Relaxed structures from a DFT study of an ordered monolayer of the carboxylic acid C7HF5O2 (R-COOH → RCOO* + H*, R = pentafluorophenyl, H* on a surface anion) on bare GaN(10-10)

They can include metastable forms, forms that only their symmetry keeps from distorting, and reference structures, such as a clean host or a free molecule. Many lattices were held, and may come from another functional. Learned potentials proposed many of the starting structures, and made any amorphous part.

A slab (14 C, 10 F, 24 Ga, 2 H, 24 N and 4 O atoms), relaxed in rev-vdW-DF2 with the first 24 atoms held:
78
Lattice="-8.053 1.5158 0 -0.3234 -6.0632 0 0 0 36" pbc="T T F"
N -2.652 -5.104 1
N -7.912 -2.072 1
N -5.12 -0.557 1
Ga -7.057 -3.647 1.248
Ga -4.265 -2.131 1.248
Ga -1.473 -0.616 1.248
Ga -1.551 -3.802 1.797
Ga -6.812 -0.77 1.797
Ga -4.02 0.746 1.797
N -5.271 -3.609 1.881
N -2.479 -2.093 1.881
N -7.74 0.939 1.881
N -1.259 -4.341 3.729
N -6.519 -1.309 3.729
N -3.727 0.207 3.729
Ga -0.334 -6.043 3.779
Ga -5.595 -3.012 3.779
Ga -2.803 -1.496 3.779
Ga -2.953 -4.549 4.622
N -6.677 -4.348 4.649
N -3.885 -2.832 4.649
Ga -8.214 -1.517 4.622
N -1.093 -1.316 4.649
Ga -5.422 -0.001 4.622
N -2.645 -5.097 6.489
Ga -6.984 -3.781 6.512
Ga -4.188 -2.271 6.516
N -7.919 -2.067 6.509
Ga -1.399 -0.753 6.51
N -5.128 -0.556 6.488
Ga -4.352 -5.296 7.393
Ga -1.567 -3.785 7.435
N -5.296 -3.583 7.431
N -2.479 -2.067 7.428
Ga -6.816 -0.757 7.428
N -7.752 0.963 7.449
N -3.71 0.193 9.222
Ga -0.337 -6.047 9.288
N -1.269 -4.355 9.329
Ga -5.525 -3.003 9.317
Ga -2.835 -1.548 9.304
N -6.51 -1.309 9.311
Ga -3.043 -4.473 10.144
Ga -5.381 0.015 10.135
N -6.664 -4.367 10.164
Ga -0.165 -3.028 10.194
N -3.885 -2.818 10.205
N -1.083 -1.331 10.169
H -6.811 -4.054 11.136
H -1.25 -1.101 11.162
O -7.77 -2.167 11.934
O -3.055 -5.367 11.953
O -4.844 -0.196 11.997
C -3.706 0.088 12.513
C -0.31 -3.19 13.006
O -1.146 -2.282 12.995
F -7.188 -4.376 13.261
F -4.678 -2.404 13.602
C -3.527 -0.33 13.931
C -7.93 -2.324 14.292
C -7.388 -3.617 14.364
C -4.052 -1.535 14.419
F -2.69 -4.376 14.452
C -2.861 0.496 14.845
C -8.11 -1.665 15.519
C -7.033 -4.206 15.572
F -0.597 -1.944 15.577
F -6.13 0.635 15.589
C -3.913 -1.892 15.757
F -4.401 -3.069 16.211
C -2.731 0.159 16.189
C -3.257 -1.046 16.646
C -7.763 -2.238 16.739
C -7.226 -3.523 16.768
F -2.421 -5.08 17.049
F -6.877 -4.092 17.932
F -7.959 -1.562 17.887
F -3.118 -1.399 17.932

A slab (14 C, 10 F, 24 Ga, 2 H, 24 N and 4 O atoms), relaxed in rev-vdW-DF2 with the first 24 atoms held:
78
Lattice="8.3763 4.5474 0 -2.4687 4.5474 0 0 0 36" pbc="T T F"
N 0.464 2.475 1
N 3.256 3.991 1
N 6.048 5.507 1
Ga 1.319 0.9 1.248
Ga 4.111 2.416 1.248
Ga 6.903 3.932 1.248
Ga -1.228 2.262 1.797
Ga 1.564 3.777 1.797
Ga 4.356 5.293 1.797
N -2.155 3.97 1.881
N 0.637 5.486 1.881
N 3.429 7.002 1.881
N -0.935 1.723 3.729
N 1.857 3.239 3.729
N 4.649 4.754 3.729
Ga -0.011 0.02 3.779
Ga 2.781 1.536 3.779
Ga 5.573 3.052 3.779
Ga 0.163 3.03 4.622
Ga 2.955 4.546 4.622
N -0.769 4.747 4.649
Ga 5.747 6.062 4.622
N 2.023 6.263 4.649
N 4.815 7.778 4.649
Ga 1.392 0.765 6.505
Ga 4.19 2.277 6.514
N 0.451 2.473 6.489
Ga 6.972 3.793 6.515
N 3.265 3.998 6.49
N 6.05 5.516 6.512
Ga -1.229 2.276 7.437
Ga 1.556 3.795 7.391
N -2.166 3.993 7.45
Ga 4.345 5.313 7.441
N 0.612 5.501 7.412
N 3.422 7.034 7.436
N 1.862 3.22 9.222
Ga -0.002 0.006 9.284
Ga 2.851 1.547 9.286
N -0.915 1.722 9.345
Ga 5.51 2.999 9.322
N 4.652 4.749 9.317
Ga 2.886 4.612 10.123
Ga 0.205 3.058 10.177
N -0.745 4.735 10.169
Ga 5.731 6.074 10.205
N 2.012 6.248 10.185
N 4.796 7.775 10.154
H -0.925 4.998 11.148
H 4.654 8.079 11.129
O 0.987 2.615 11.951
O 2.938 3.819 11.961
O 5.821 5.548 12.061
O 6.647 7.617 12.369
C 2.09 3.03 12.467
C 6.161 6.567 12.821
F 2.088 6.276 13.272
C 2.379 2.519 13.847
F 5.656 4.029 14.203
C 1.129 6.474 14.194
C 5.902 6.418 14.287
F 0.263 3.292 14.599
F -2.295 4.244 14.654
C 1.425 2.652 14.859
C 5.673 5.179 14.909
C 5.915 7.541 15.135
C 1.368 6.024 15.489
F 2.543 5.426 15.794
C 1.648 2.222 16.161
C 5.485 5.061 16.283
C 2.865 1.62 16.477
C 5.744 7.437 16.511
F 5.266 3.848 16.839
F 0.708 2.408 17.11
C 5.524 6.192 17.093
F 5.785 8.545 17.283
F 0.638 5.732 17.724
F 5.343 6.083 18.417

A slab (14 C, 10 F, 24 Ga, 2 H, 24 N and 4 O atoms), relaxed in rev-vdW-DF2 with the first 24 atoms held:
78
Lattice="8.3763 4.5474 0 -2.4687 4.5474 0 0 0 36" pbc="T T F"
N 0.464 2.475 1
N 3.256 3.991 1
N 6.048 5.507 1
Ga 1.319 0.9 1.248
Ga 4.111 2.416 1.248
Ga 6.903 3.932 1.248
Ga -1.228 2.262 1.797
Ga 1.564 3.777 1.797
Ga 4.356 5.293 1.797
N -2.155 3.97 1.881
N 0.637 5.486 1.881
N 3.429 7.002 1.881
N -0.935 1.723 3.729
N 1.857 3.239 3.729
N 4.649 4.754 3.729
Ga -0.011 0.02 3.779
Ga 2.781 1.536 3.779
Ga 5.573 3.052 3.779
Ga 0.163 3.03 4.622
Ga 2.955 4.546 4.622
N -0.769 4.747 4.649
Ga 5.747 6.062 4.622
N 2.023 6.263 4.649
N 4.815 7.778 4.649
Ga 4.177 2.278 6.507
N 0.472 2.482 6.51
Ga 6.977 3.803 6.502
N 3.246 3.991 6.489
Ga -1.065 5.307 6.524
N 6.042 5.515 6.492
Ga -1.234 2.283 7.422
Ga 4.335 5.306 7.394
N 0.643 5.517 7.442
N 3.414 7.029 7.434
N 6.193 8.535 7.418
Ga 1.564 3.794 7.457
Ga 0.064 0.036 9.297
Ga 5.561 3.056 9.257
N 1.886 3.225 9.337
N 4.613 4.745 9.252
Ga 0.274 6.022 9.333
N 7.438 6.252 9.291
Ga 5.725 6.065 10.088
Ga 0.117 3.098 10.182
N -0.777 4.737 10.165
N 2.054 6.265 10.189
N 4.818 7.765 10.155
Ga 2.928 4.547 10.259
H 4.725 8.059 11.136
H 1.845 6.537 11.161
O 5.859 5.425 11.947
O 3.976 4.127 11.989
O 0.167 2.619 12.071
O 1.472 4.453 12.22
C 5.027 4.624 12.497
C 0.728 3.583 12.727
F 5.017 7.911 13.343
C 5.336 4.229 13.911
C 0.449 3.643 14.2
C 6.549 3.648 14.28
F 0.666 6.034 14.256
F 0.156 1.27 14.385
F 3.249 5.1 14.63
C 4.403 4.46 14.923
C 0.487 4.857 14.899
C 0.204 2.492 14.961
C 4.344 7.84 15.598
F 5.511 7.241 15.921
C 0.04 2.536 16.342
C 4.649 4.13 16.251
C 0.333 4.92 16.28
C 5.863 3.533 16.59
F 2.869 1.564 16.918
F -0.184 1.397 17.036
C 0.108 3.756 17.011
F 3.74 4.416 17.203
F 3.654 7.742 17.86
F -0.051 3.811 18.342

A slab (7 C, 5 F, 16 Ga, 1 H, 16 N and 2 O atoms), relaxed in rev-vdW-DF2 with the first 16 atoms held:
47
Lattice="0.3234 6.0632 0 -5.2608 3.0316 0 0 0 36" pbc="T T F"
N -4.797 5.507 1
N -2.005 7.022 1
Ga -3.942 3.932 1.248
Ga -1.15 5.448 1.248
Ga -1.228 2.262 1.797
Ga -3.697 6.809 1.797
N -2.155 3.97 1.881
N -4.624 8.518 1.881
N -0.935 1.723 3.729
N -3.404 6.27 3.729
Ga -0.011 0.02 3.779
Ga -2.48 4.567 3.779
N -3.561 3.231 4.649
N -0.769 4.747 4.649
Ga -5.098 6.062 4.622
Ga -2.306 7.578 4.622
Ga -3.863 3.79 6.518
Ga -1.076 5.314 6.513
N -4.805 5.504 6.496
N -2.004 7.032 6.494
Ga -1.237 2.274 7.436
N -2.155 3.992 7.432
Ga -3.711 6.834 7.394
N -4.65 8.549 7.442
N -3.391 6.255 9.227
Ga -5.21 3.062 9.331
Ga -2.511 4.516 9.302
N -0.941 1.711 9.353
Ga -2.722 1.594 10.133
Ga -5.069 6.086 10.127
N -3.562 3.251 10.226
N -0.76 4.73 10.165
H -0.9 5.015 11.144
O -2.409 6.746 11.95
O -4.512 5.85 11.996
C -3.344 6.054 12.474
F -0.664 5.497 13.47
C -3.052 5.414 13.795
C -1.733 5.203 14.242
F -0.12 2.123 14.347
C -4.081 4.998 14.661
C -1.453 4.639 15.483
C -3.815 4.438 15.908
F -0.176 4.456 15.876
C -2.497 4.253 16.322
F -4.829 4.094 16.726
F -2.233 3.706 17.518

A slab (7 C, 5 F, 16 Ga, 1 H, 16 N and 2 O atoms), relaxed in rev-vdW-DF2 with the first 16 atoms held:
47
Lattice="5.5842 3.0316 0 -2.4687 4.5474 0 0 0 36" pbc="T T F"
N 0.464 2.475 1
N 3.256 3.991 1
Ga 1.319 0.9 1.248
Ga 4.111 2.416 1.248
Ga -1.228 2.262 1.797
Ga 1.564 3.777 1.797
N -2.155 3.97 1.881
N 0.637 5.486 1.881
N -0.935 1.723 3.729
N 1.857 3.239 3.729
Ga -0.011 0.02 3.779
Ga 2.781 1.536 3.779
Ga 0.163 3.03 4.622
Ga 2.955 4.546 4.622
N -0.769 4.747 4.649
N 2.023 6.263 4.649
Ga 1.391 0.756 6.517
Ga 4.19 2.284 6.512
N 0.45 2.47 6.498
N 3.264 4.002 6.494
Ga 1.555 3.795 7.386
Ga 4.344 5.311 7.447
N 0.634 5.512 7.417
N 3.407 7.025 7.451
N 1.86 3.219 9.225
Ga -2.406 4.576 9.338
Ga 0.27 6.032 9.286
N 4.652 4.742 9.362
Ga 0.14 3.147 10.133
Ga 2.911 4.528 10.133
N -0.762 4.768 10.217
N 2.03 6.239 10.165
H 1.89 6.532 11.139
O 0.815 2.78 11.981
O 2.883 3.748 11.973
C 1.982 2.955 12.441
F 2.251 6.816 13.214
C 2.35 2.126 13.632
C 1.213 6.323 13.926
F 0.059 1.878 14.313
C 1.357 1.549 14.448
C 1.536 5.409 14.926
F 2.819 5.062 15.146
C -0.804 5.196 15.464
C 0.523 4.838 15.693
F -1.782 4.68 16.233
F 0.828 3.95 16.655

A slab (7 C, 5 F, 16 Ga, 1 H, 16 N and 2 O atoms), relaxed in rev-vdW-DF2 with the first 16 atoms held:
47
Lattice="0.3234 6.0632 0 -5.2608 3.0316 0 0 0 36" pbc="T T F"
N -4.797 5.507 1
N -2.005 7.022 1
Ga -3.942 3.932 1.248
Ga -1.15 5.448 1.248
Ga -1.228 2.262 1.797
Ga -3.697 6.809 1.797
N -2.155 3.97 1.881
N -4.624 8.518 1.881
N -0.935 1.723 3.729
N -3.404 6.27 3.729
Ga -0.011 0.02 3.779
Ga -2.48 4.567 3.779
N -3.561 3.231 4.649
N -0.769 4.747 4.649
Ga -5.098 6.062 4.622
Ga -2.306 7.578 4.622
Ga -3.871 3.796 6.512
Ga -1.074 5.305 6.517
N -4.804 5.511 6.496
N -1.998 7.028 6.498
Ga -1.23 2.276 7.438
N -2.174 3.981 7.427
Ga -3.71 6.836 7.396
N -4.638 8.556 7.442
N -3.393 6.256 9.233
Ga -2.42 4.565 9.293
Ga 0.264 6.034 9.332
N -0.921 1.72 9.358
Ga 0.155 3.142 10.145
Ga -2.345 7.584 10.125
N -3.56 3.225 10.154
N -0.788 4.742 10.217
H -3.716 3.506 11.132
O -4.26 5.625 11.956
O -2.486 7.062 12.007
C -3.163 6.065 12.439
F -0.323 5.859 12.931
C -2.577 5.352 13.614
C -1.181 5.286 13.789
F -4.716 4.773 14.527
C -3.369 4.714 14.584
C -0.613 4.595 14.855
F -4.53 7.556 14.972
C -2.813 4.051 15.674
C -1.425 3.976 15.801
F -3.601 3.5 16.616
F -0.878 3.323 16.838

A slab (14 C, 10 F, 40 Ga, 2 H, 40 N and 4 O atoms), relaxed in rev-vdW-DF2 with the first 40 atoms held:
110
Lattice="-13.6372 -1.5158 0 -0.3234 -6.0632 0 0 0 36" pbc="T T F"
N -5.444 -6.62 1
N -13.497 -5.104 1
N -2.652 -5.104 1
N -10.705 -3.588 1
N -7.912 -2.072 1
Ga -12.642 -6.679 1.248
Ga -9.85 -5.163 1.248
Ga -7.057 -3.647 1.248
Ga -4.265 -2.131 1.248
Ga -1.473 -0.616 1.248
Ga -4.343 -5.317 1.797
Ga -12.396 -3.802 1.797
Ga -1.551 -3.802 1.797
Ga -9.604 -2.286 1.797
Ga -6.812 -0.77 1.797
N -10.855 -6.64 1.881
N -8.063 -5.125 1.881
N -5.271 -3.609 1.881
N -13.324 -2.093 1.881
N -2.479 -2.093 1.881
N -4.051 -5.856 3.729
N -12.104 -4.341 3.729
N -1.259 -4.341 3.729
N -9.312 -2.825 3.729
N -6.519 -1.309 3.729
Ga -11.179 -6.043 3.779
Ga -0.334 -6.043 3.779
Ga -8.387 -4.527 3.779
Ga -5.595 -3.012 3.779
Ga -2.803 -1.496 3.779
N -12.261 -7.38 4.649
Ga -5.745 -6.065 4.622
N -9.469 -5.864 4.649
Ga -2.953 -4.549 4.622
N -6.677 -4.348 4.649
Ga -11.006 -3.033 4.622
Ga -0.161 -3.033 4.622
N -3.885 -2.832 4.649
Ga -8.214 -1.517 4.622
N -1.093 -1.316 4.649
Ga -12.572 -6.813 6.509
N -5.447 -6.612 6.488
Ga -9.763 -5.312 6.524
N -13.507 -5.101 6.492
N -2.643 -5.097 6.493
Ga -6.984 -3.788 6.527
N -10.705 -3.596 6.487
Ga -4.193 -2.265 6.512
N -7.91 -2.062 6.514
Ga -1.4 -0.757 6.514
Ga -7.136 -6.79 7.423
N -10.874 -6.638 7.426
Ga -4.353 -5.287 7.391
Ga -12.415 -3.776 7.388
Ga -1.557 -3.786 7.435
N -5.279 -3.569 7.436
Ga -9.618 -2.289 7.408
N -13.338 -2.056 7.435
N -2.496 -2.08 7.429
N -8.082 -5.089 7.457
N -4.037 -5.872 9.22
N -12.104 -4.359 9.221
Ga -11.138 -6.044 9.283
N -1.245 -4.341 9.35
Ga -5.641 -3.058 9.323
N -9.317 -2.853 9.326
Ga -2.743 -1.496 9.299
N -6.486 -1.304 9.336
Ga -0.063 -0.029 9.321
Ga -8.346 -4.562 9.418
Ga -8.283 -1.382 9.969
Ga -5.745 -5.938 10.14
Ga -2.99 -4.551 10.121
Ga -11.052 -3.041 10.116
Ga -0.179 -2.915 10.141
N -11.935 -1.336 10.145
N -9.497 -5.864 10.218
N -6.668 -4.33 10.241
N -3.876 -2.843 10.153
N -1.109 -1.308 10.227
H -12.447 -7.128 11.118
H -4.046 -2.574 11.132
O -4.962 -6.464 11.936
O -12.985 -4.991 11.912
O -3.108 -5.133 11.987
O -11.147 -3.651 11.982
C -11.834 -4.666 12.362
C -3.874 -6.044 12.456
F -13.006 -7.179 13.284
C -11.225 -5.551 13.399
F -4.598 -2.496 13.49
F -9.288 -4.144 13.693
C -3.11 -0.615 13.734
C -11.829 -6.763 13.798
C -9.969 -5.267 13.979
F -1.857 -4.925 14.227
C -3.653 -1.834 14.189
C -2.421 -6.108 14.531
C -10.916 -1.562 14.715
C -9.364 -6.128 14.892
F -11.537 -2.707 15.066
C -9.676 -1.248 15.265
F -8.168 -5.818 15.427
C -3.225 -2.44 15.366
C -1.646 -0.653 15.699
F -3.783 -3.596 15.78
F -9.1 -2.076 16.147
C -2.211 -1.855 16.121
F -1.002 -6.134 16.435
F -1.787 -2.441 17.251

A slab (14 C, 10 F, 40 Ga, 2 H, 40 N and 4 O atoms), relaxed in rev-vdW-DF2 with the first 40 atoms held:
110
Lattice="-2.1454 10.6106 0 -8.053 1.5158 0 0 0 36" pbc="T T F"
N -2.328 0.959 1
N -7.589 3.991 1
N -4.797 5.507 1
N -2.005 7.022 1
N -7.266 10.054 1
Ga -6.734 2.416 1.248
Ga -3.942 3.932 1.248
Ga -1.15 5.448 1.248
Ga -6.411 8.479 1.248
Ga -3.619 9.995 1.248
Ga -1.228 2.262 1.797
Ga -6.489 5.293 1.797
Ga -3.697 6.809 1.797
Ga -8.957 9.841 1.797
Ga -6.165 11.357 1.797
N -4.948 2.455 1.881
N -2.155 3.97 1.881
N -7.416 7.002 1.881
N -4.624 8.518 1.881
N -9.885 11.549 1.881
N -0.935 1.723 3.729
N -6.196 4.754 3.729
N -3.404 6.27 3.729
N -8.665 9.302 3.729
N -5.873 10.818 3.729
Ga -0.011 0.02 3.779
Ga -5.272 3.052 3.779
Ga -2.48 4.567 3.779
Ga -7.74 7.599 3.779
Ga -4.948 9.115 3.779
Ga -2.63 1.514 4.622
N -6.354 1.715 4.649
N -3.561 3.231 4.649
Ga -7.89 4.546 4.622
Ga -5.098 6.062 4.622
N -8.822 6.263 4.649
Ga -2.306 7.578 4.622
N -6.03 7.778 4.649
N -3.238 9.294 4.649
Ga -7.567 10.609 4.622
N -2.34 0.959 6.495
Ga -6.656 2.275 6.511
Ga -3.865 3.789 6.519
N -7.59 3.99 6.486
Ga -1.082 5.313 6.508
N -4.794 5.515 6.517
N -2.011 7.027 6.489
Ga -6.323 8.342 6.527
Ga -3.552 9.852 6.523
N -7.254 10.061 6.496
Ga -1.246 2.282 7.393
N -4.965 2.471 7.438
N -2.164 4.006 7.433
Ga -6.51 5.303 7.4
Ga -3.7 6.857 7.425
N -7.437 7.013 7.425
Ga -8.964 9.864 7.387
N -9.891 11.576 7.418
N -4.644 8.557 7.467
Ga -6.166 11.364 7.452
N -0.944 1.704 9.228
N -8.649 9.284 9.223
Ga -5.2 3.05 9.315
Ga -2.525 4.52 9.315
N -6.209 4.726 9.316
N -3.365 6.272 9.333
Ga -7.693 7.597 9.286
Ga -2.212 10.576 9.288
Ga -4.908 9.098 9.439
N -5.859 10.818 9.37
Ga -5.162 6.192 9.963
N -6.357 1.71 10.134
Ga -7.942 4.527 10.123
Ga -2.307 7.7 10.145
Ga -7.607 10.617 10.12
Ga -2.657 1.641 10.155
N -3.576 3.26 10.223
N -8.813 6.236 10.158
N -6.051 7.771 10.217
N -3.214 9.309 10.243
H -6.483 1.976 11.119
H -9.001 6.535 11.125
O -1.472 7.06 11.896
O -1.937 1.295 11.989
O -7.942 3.827 11.978
O -7.782 10.031 11.991
C -8.385 8.955 12.336
C -0.789 1.524 12.467
F -5.552 9.152 12.955
F -6.136 2.237 13.175
C -7.672 8.049 13.281
C -6.277 8.156 13.479
C -0.429 0.765 13.702
F -1.59 5.245 13.786
C -8.313 6.954 13.895
C -7.169 1.852 13.959
C -5.568 7.207 14.212
F -4.231 7.323 14.355
F -2.689 0.776 14.492
C -1.423 0.34 14.601
C -7.613 6.011 14.64
C -6.233 6.129 14.792
C -9.012 11.595 15.005
F -8.263 4.978 15.215
F -7.75 11.167 15.197
F -5.555 5.215 15.501
C -3.28 10.1 15.663
C -1.975 9.65 15.857
F -4.257 9.706 16.504
F -9.747 10.331 16.871

A slab (14 C, 10 F, 40 Ga, 2 H, 40 N and 4 O atoms), relaxed in rev-vdW-DF2 with the first 40 atoms held:
110
Lattice="-13.6372 -1.5158 0 -0.3234 -6.0632 0 0 0 36" pbc="T T F"
N -5.444 -6.62 1
N -13.497 -5.104 1
N -2.652 -5.104 1
N -10.705 -3.588 1
N -7.912 -2.072 1
Ga -12.642 -6.679 1.248
Ga -9.85 -5.163 1.248
Ga -7.057 -3.647 1.248
Ga -4.265 -2.131 1.248
Ga -1.473 -0.616 1.248
Ga -4.343 -5.317 1.797
Ga -12.396 -3.802 1.797
Ga -1.551 -3.802 1.797
Ga -9.604 -2.286 1.797
Ga -6.812 -0.77 1.797
N -10.855 -6.64 1.881
N -8.063 -5.125 1.881
N -5.271 -3.609 1.881
N -13.324 -2.093 1.881
N -2.479 -2.093 1.881
N -4.051 -5.856 3.729
N -12.104 -4.341 3.729
N -1.259 -4.341 3.729
N -9.312 -2.825 3.729
N -6.519 -1.309 3.729
Ga -11.179 -6.043 3.779
Ga -0.334 -6.043 3.779
Ga -8.387 -4.527 3.779
Ga -5.595 -3.012 3.779
Ga -2.803 -1.496 3.779
N -12.261 -7.38 4.649
Ga -5.745 -6.065 4.622
N -9.469 -5.864 4.649
Ga -2.953 -4.549 4.622
N -6.677 -4.348 4.649
Ga -11.006 -3.033 4.622
Ga -0.161 -3.033 4.622
N -3.885 -2.832 4.649
Ga -8.214 -1.517 4.622
N -1.093 -1.316 4.649
Ga -12.576 -6.814 6.512
N -5.441 -6.614 6.488
Ga -9.767 -5.308 6.521
N -13.513 -5.103 6.497
N -2.639 -5.099 6.5
Ga -6.982 -3.788 6.523
N -10.71 -3.593 6.485
Ga -4.188 -2.268 6.513
N -7.907 -2.063 6.503
Ga -1.399 -0.759 6.52
Ga -7.137 -6.79 7.41
N -10.877 -6.633 7.423
Ga -4.348 -5.293 7.397
N -8.082 -5.089 7.445
Ga -12.421 -3.775 7.388
N -5.275 -3.575 7.43
Ga -9.616 -2.281 7.393
N -2.492 -2.085 7.439
Ga -1.556 -3.792 7.455
N -13.342 -2.052 7.451
N -4.034 -5.883 9.231
N -12.106 -4.353 9.22
Ga -11.135 -6.034 9.283
Ga -5.643 -3.057 9.309
N -9.31 -2.843 9.294
Ga -2.736 -1.511 9.31
N -6.489 -1.306 9.313
Ga -0.063 -0.031 9.347
Ga -8.351 -4.554 9.402
N -1.248 -4.345 9.396
Ga -8.282 -1.377 9.955
Ga -5.768 -5.934 10.115
Ga -11.042 -3.017 10.074
N -12.258 -7.38 10.15
N -9.493 -5.859 10.205
Ga -3.003 -4.57 10.163
Ga -13.791 -4.438 10.176
N -6.675 -4.322 10.225
N -3.879 -2.859 10.159
N -1.104 -1.322 10.255
H -12.389 -7.122 11.139
H -4.091 -2.57 11.122
O -5.059 -6.559 11.874
O -11.019 -3.554 11.915
O -3.225 -5.224 12.029
O -12.853 -4.908 12.012
C -3.919 -6.251 12.359
C -11.731 -4.475 12.448
C -3.023 -1.15 13.344
F -1.252 -6.052 13.437
F -12.404 -7.069 13.547
F -5.016 -2.51 13.452
C -11.162 -5.032 13.711
C -3.728 -2.294 13.782
C -1.685 -1.044 13.77
F -9.694 -3.143 14.046
C -11.573 -6.267 14.239
C -10.191 -4.327 14.452
C -3.129 -3.277 14.564
C -1.077 -2.021 14.551
F -13.43 -3.399 14.938
C -1.796 -3.148 14.942
F -3.835 -4.358 14.955
C -11.12 -6.74 15.467
C -9.71 -4.798 15.671
F -1.208 -4.096 15.691
F -11.245 -1.847 15.961
C -10.184 -6.002 16.187
F -8.798 -4.087 16.361
F -9.731 -6.457 17.365

A slab (14 C, 10 F, 40 Ga, 2 H, 40 N and 4 O atoms), relaxed in rev-vdW-DF2 with the first 40 atoms held:
110
Lattice="-13.6372 -1.5158 0 -0.3234 -6.0632 0 0 0 36" pbc="T T F"
N -5.444 -6.62 1
N -13.497 -5.104 1
N -2.652 -5.104 1
N -10.705 -3.588 1
N -7.912 -2.072 1
Ga -12.642 -6.679 1.248
Ga -9.85 -5.163 1.248
Ga -7.057 -3.647 1.248
Ga -4.265 -2.131 1.248
Ga -1.473 -0.616 1.248
Ga -4.343 -5.317 1.797
Ga -12.396 -3.802 1.797
Ga -1.551 -3.802 1.797
Ga -9.604 -2.286 1.797
Ga -6.812 -0.77 1.797
N -10.855 -6.64 1.881
N -8.063 -5.125 1.881
N -5.271 -3.609 1.881
N -13.324 -2.093 1.881
N -2.479 -2.093 1.881
N -4.051 -5.856 3.729
N -12.104 -4.341 3.729
N -1.259 -4.341 3.729
N -9.312 -2.825 3.729
N -6.519 -1.309 3.729
Ga -11.179 -6.043 3.779
Ga -0.334 -6.043 3.779
Ga -8.387 -4.527 3.779
Ga -5.595 -3.012 3.779
Ga -2.803 -1.496 3.779
N -12.261 -7.38 4.649
Ga -5.745 -6.065 4.622
N -9.469 -5.864 4.649
Ga -2.953 -4.549 4.622
N -6.677 -4.348 4.649
Ga -11.006 -3.033 4.622
Ga -0.161 -3.033 4.622
N -3.885 -2.832 4.649
Ga -8.214 -1.517 4.622
N -1.093 -1.316 4.649
Ga -12.565 -6.818 6.523
N -5.458 -6.617 6.499
Ga -9.773 -5.299 6.513
N -13.492 -5.094 6.506
N -2.656 -5.107 6.486
Ga -6.984 -3.792 6.517
N -10.703 -3.582 6.488
Ga -4.199 -2.265 6.511
N -7.9 -2.067 6.498
Ga -1.389 -0.759 6.519
N -10.859 -6.606 7.431
Ga -4.367 -5.287 7.39
N -8.076 -5.118 7.436
Ga -12.397 -3.757 7.412
Ga -1.564 -3.797 7.396
N -5.29 -3.568 7.443
Ga -9.608 -2.261 7.398
N -13.343 -2.056 7.445
N -2.498 -2.084 7.418
Ga -6.816 -0.761 7.454
N -4.045 -5.86 9.225
N -9.291 -2.854 9.229
Ga -11.225 -6.091 9.311
Ga -8.318 -4.547 9.308
N -1.26 -4.357 9.305
N -12.073 -4.338 9.316
Ga -5.649 -3.07 9.338
Ga -2.758 -1.48 9.272
Ga -13.607 -1.519 9.398
N -6.509 -1.319 9.388
Ga -0.228 -2.89 9.955
Ga -2.997 -4.516 10.089
Ga -11.022 -2.906 10.121
N -3.883 -2.821 10.128
N -12.256 -7.358 10.223
Ga -5.734 -5.97 10.18
N -9.462 -5.893 10.158
N -6.682 -4.367 10.246
Ga -8.26 -1.54 10.161
N -1.116 -1.306 10.204
H -9.668 -5.605 11.123
H -4.036 -2.556 11.111
O -10.299 -3.54 11.871
O -3.148 -4.975 11.967
O -8.475 -2.192 12.025
O -4.415 -0.523 11.95
C -3.609 -6.119 12.33
C -9.153 -3.234 12.346
F -0.8 -5.489 12.804
F -6.405 -3.155 13.198
C -2.38 -0.871 13.188
C -8.552 -4.213 13.293
C -1.008 -0.552 13.311
F -10.593 -5.476 13.56
C -7.178 -4.169 13.605
C -9.274 -5.323 13.787
F -4.08 -2.446 13.768
C -2.789 -2.076 13.787
C -0.107 -1.405 13.945
F -12.441 -2.591 14.029
C -6.554 -5.177 14.337
C -1.902 -2.938 14.423
C -8.659 -6.334 14.519
C -0.551 -2.608 14.492
F -5.238 -5.106 14.614
C -7.294 -6.266 14.789
F -2.344 -4.081 14.987
F -9.052 -1.323 14.964
F -13.324 -4.947 15.105
F -6.376 -1.176 15.495
